Calculated properties

Within GGA-PBEsol, orthorhombic MgAl₂(100) surface (Cmcm, no. 63) (slab thickness = 8.3 Å) (remark: doubtful) is found to have a density of states within about 0.2 eV of the Fermi level of 0.357 states/eV per atom.

tetragonal SnF₂(001) surface (slab thickness = 10.2 Å) was studied in GGA-PBEsol, where its mean distance to the nearest neighbour equals 2.102 Å, its distance between the film's outermost nuclei equals 8.110 Å and its shortest distance between two atoms equals 2.080 Å.

cubic Nb₆BiSb (Pm-3, no. 200) was studied in r²SCAN, where its density equals 9.807 g/cm³, its mean distance to the nearest neighbour equals 2.709 Å, its lattice constant a equals 5.318 Å, its mean distance from Sb to its 12 nearest neighbours equals 2.964 Å and its mean distance from Bi to its 12 nearest neighbours equals 2.981 Å.

A freestanding sheet of monoclinic Bi₂Sb₂SeTe₅ (Pm, no. 6) (number of layers: 2) was studied in r²SCAN+D3(BJ), where its cleavage energy equals 0.31 J/m2.

Within GGA-PBEsol, orthorhombic MoSiO₄(100) surface (Cmmm, no. 65) (slab thickness = 12.7 Å) is found to have a surface energy of 1.22 J/m2.

Within r²SCAN, tetragonal NiCuAl₂(110) surface (P4/mmm, no. 123) (slab thickness = 8.3 Å) is found to have a work function of 4.81 eV.

Within GGA-PBE, monoclinic In₃Ga₂AlP₆(100) surface (C2, no. 5) (slab thickness = 6.0 Å) is found to have an ionization energy of 5.39 eV.

trigonal HgZnSeTe(11-20) surface (P3m1, no. 156) (slab thickness = 8.6 Å) was studied in PBE+D3, where its calculated band gap equals 1.42 eV.

Within PBE+D3(BJ), the (001) surface of Cu (Fm-3m) (7.1 Å film) is found to have a surface energy of 2.35 J/m2. Measurements on Cu (Fm-3m) find a mean surface energy of 1.7 J/m² (solid-vapor).

Within DFT-LDA, Pb at the Ga position in rhombohedral Fe₃GaO₆ (R3, no. 146) (1-in-4 replacement) is found to have a net spin moment of the cell of 19 μB and a largest spin moment on one atom of 3.925 μB.

Within MACE-MPA-0 (machine-learned potential), cubic VN(110) surface (F-43m, no. 216) (slab thickness = 10.8 Å) is found to have a surface energy of 1.16 J/m2.

monoclinic Pb₆SSe₅ (P2/m, no. 10) was studied in SevenNet-0 (machine-learned potential), where its bulk modulus equals 43 GPa.